* YbGa7Al7SiAs16 (C2), (221) surface: DFT-r2SCAN surface energy 0.71 J/m²
* InGa$_{3}$Se$_{5}$ (#1), (001)-oriented surface: r2SCAN+rVV10 (remark: may be polar) surface energy 0.47 J/m²
* MgMo$_{6}$O$_{12}$ (#148), (21$\bar{3}$1)-oriented surface: DFT-r2SCAN surface energy 1.11 J/m²
* ScCo$_{2}$Al (#225), (110)-oriented surface: DFT-r2SCAN surface energy 1.95 J/m²
* VAl$_{14}$ (#136), (111)-oriented surface: DFT-r2SCAN surface energy 1.02 J/m²
* OsIr$_{2}$ (#63), (100)-oriented surface: r2SCAN+rVV10 surface energy 3.74 J/m²
* K$_{2}$MgNiSi$_{2}$O$_{7}$ (#149), (0001)-oriented surface: r2SCAN+U surface energy 1.12 J/m²
* Al2Ti5N3 (R-3m), (01-12) surface: DFT-r2SCAN surface energy 1.81 J/m²
* indium(I) chloride (#63), (001)-oriented surface: r2SCAN+rVV10 surface energy 0.23 J/m²
* CsRbPdGe2 (Pmma), (001) surface: r2SCAN+rVV10 surface energy 0.20 J/m²
* Pt3Sb (I4/mmm), (112) surface: DFT-r2SCAN surface energy 1.13 J/m²
* beryllium telluride (#136), (110)-oriented surface: r2SCAN+rVV10 surface energy 0.49 J/m²
* CsW$_{3}$Te$_{3}$ (#176), (10$\bar{1}$0)-oriented surface: r2SCAN+rVV10 surface energy 0.27 J/m²
* Na$_{4}$PtO$_{5}$ (#87), (001)-oriented surface: DFT-r2SCAN surface energy 0.06 J/m²
* Sc$_{2}$SiAs (#63), (101)-oriented surface: DFT-r2SCAN surface energy 0.95 J/m²
* KMo$_{3}$Se$_{3}$ (#176), (21$\bar{3}$0)-oriented surface: r2SCAN+rVV10 surface energy 0.37 J/m²
* HfNi$_{7}$ (#225), (331)-oriented surface: DFT-r2SCAN surface energy 2.25 J/m²
* Rb$_{4}$Ir$_{4}$Pt$_{4}$Ge$_{3}$SiAs$_{4}$ (#5), (010)-oriented surface: DFT-r2SCAN surface energy 0.34 J/m²
* BaCuGa (#12), (10$\bar{1}$)-oriented surface: DFT-r2SCAN surface energy 0.62 J/m²
* Ba$_{2}$MgO$_{3}$ (#71), (110)-oriented surface: DFT-r2SCAN surface energy 0.33 J/m²
* Hf5TiC6 (C2/m), (10-1) surface: DFT-r2SCAN surface energy 1.83 J/m²
* PdIn$_{14}$Ge$_{6}$S$_{28}$ (#2), (102)-oriented surface: DFT-r2SCAN surface energy 0.25 J/m²
* cesium tellurate (#62), (013)-oriented surface: r2SCAN+rVV10 surface energy 0.32 J/m²
* ReRu$_{2}$Ir (#63), (001)-oriented surface: DFT-r2SCAN surface energy 2.98 J/m²